Calculated properties

[DFT-r2SCAN] Ca4Zr3O10 (I4/mmm): computed band gap Eg = 3.68 eV
[BLYP] Ca2Au5Al2 (P4/mmm), +1% (100) biaxial strain: computed band gap Eg = 0.00 eV